Calculated properties

compound & symmetry & method & atomic volume [Å³/atom] \\
\hline
CsScMgSb2 & I-4m2 & r²SCAN & 36.5 \\